crystal; symmetry; case; theory; result
ScPd2Sn2; Pmmn; (010) surface plane, outermost layer ScPd2Sn2, subsurface ScPd2Sn2; r2SCAN meta-GGA; surface formation energy 0.98 J m-2
CoAs2O6; P-31m; neutral O vacancy, O-rich; r2SCAN+U; formation enthalpy 4.04 eV
delta-Ni2Al3; -; (01-11) surface plane, outermost layer Al, subsurface Ni; r2SCAN meta-GGA; surface formation energy 1.84 J m-2
MgPtSi; Pnma; (100) surface plane, outermost layer Mg, subsurface Pt; r2SCAN meta-GGA; mean in-plane tensile surface stress 2.1 N/m
PuPt; Cmcm; (001) surface plane, outermost layer PuPt, subsurface PuPt; r2SCAN meta-GGA; work function Φ 3.26 eV
orthorhombic YF3; Pnma; Zr_{Y}; HSE06 hybrid DFT; "(0/+) charge transition level above the VBM 7.10 eV; (0/+) charge transition level below the CBM 3.16 eV; (3−/2−) charge transition level above the VBM 9.90 eV; (3−/2−) charge transition level below the CBM 0.35 eV"
AgSiTeO6; C2/c; (001) surface plane, outermost layer a half layer of Ag, subsurface 3 O, from the bulk band edges; r2SCAN meta-GGA; electron affinity (EA) 6.09 eV
C10H14N8O4S2; P21/c; self-trapped hole (STH); r2SCAN+rVV10; "stabilisation energy of the self-trapped state 0.64 eV; level position above the VBM 1.18 eV; lattice deformation energy 0.54 eV; barrier height for site-to-site hopping 0.17 eV"